HISS gives the (110) surface of intermetallic NiCu3 (space group P4/mmm) (thickness t = 8.8 Å) (remark: doubtful: it includes the strain energy of another functional's geometry) a γ_surf of 1.64 J/m^2.